Crystal, Symmetry, Theory, Remark, "E_mix (ref. Ti2VSi2Ge and Hf2VSi2Ge, both Cmmm) [meV atom⁻¹]"
ordered Hf0.5Ti1.5VSi2Ge, Pmm2, GGA-PBEsol, doubtful: the cell and its end members may not have kept one structure, 8.283